DFT results

According to HSE06 hybrid DFT, wurtzite ZnS in P63mc (+1.2% shear strain between [1-100] and [11-20]) has a theoretical electronic band gap of 3.33 eV. In experiments on unstrained ZnS (2H, P63mc), the band gap is 3.91 eV (2 K, gap at Gamma).

According to r2SCAN meta-GGA, Ba₂AuN in R3m has a V/N of 28.1 Å³/atom.

At the PET-OMAD-S (machine-learned potential) level, SrNa2S2 in P-3m1 shows a lowest zone-center optical phonon frequency (negative if imaginary) of 122.0 1/cm.

At the EAM (force field) level, Mo₈Pd in I4/mmm shows a bulk modulus B0 of 239 GPa.

According to MACE-MPA-0 (machine-learned potential), In₅PBi₂Sb₂ in I-4m2 has a ΔHf of -0.06 eV atom⁻¹.

At the MACE-MPA-0 (machine-learned potential) level, Cs₂NaSmCl₆ in Fm-3m (P = 4 GPa) shows a V/N of 28.7 Å³/atom.

At the r2SCAN meta-GGA level, D03 Mn₃Ga (P = 4 GPa) shows an electronic DOS in a window of about ±0.2 eV centered on the Fermi energy of 0.576 states/eV per atom, a ⟨vF⟩ of 3.278 10⁵ m/s, a spin polarisation near the Fermi level of 31.69 %, a largest single-site spin moment (m_max) of 3.294 Bohr magnetons and an enthalpy difference with respect to the P63/mmc structure of 56.74 meV/atom. In experiments on Mn3Ga (D0_22, I4/mmm) at ambient pressure, the ordered moment is 3.29 μB (for Mn, 2b site, total magnitude, tilted 21 deg from c-axis, neutron diffraction).

According to HSE06 hybrid DFT, Ca₂TiO₄ in P4₁22 (under uniaxial strain of +1% in the [001] direction) has a theoretical direct gap Eg,dir of 4.928 eV, an E_strain of 0.085 meV/atom and a uniaxial stress (tension positive) of 0.510 GPa.